Simulation summary

Sn$_{5}$S$_{2}$Se$_{2}$Te (C2/m), on the lattice of Ge5S2Se2Te / DFT (r2SCAN) / density of states within about 0.2 eV of the Fermi level: 0.099 states/eV per atom
PbGe7 (P-4m2) / hybrid DFT (HSE06) / density of states within about 0.2 eV of the Fermi level: 0.013 states/eV per atom